{"compound": "bare (0001) face of ruthenium", "system": "reaction MoO2Cl2 → MoO2Cl* + Cl* at a full inhibitor layer of 3-hexyne (bound by hexyne → C6H9* + ½ H2; 3.2 per nm²), less one molecule per cell,, simulation cell cross-section 1.57 nm²", "method": "r2SCAN+rVV10", "remark": "not checked against measurements; the top may be a constrained point on the way into the layer", "ETS relative to the separated reactants [eV]": -0.67}